formula & space group & functional & magnetization M [Bohr magnetons per atom] \\
\hline
Ca8Pt7SiF48 & R-3 & r²SCAN0 & 0.00 \\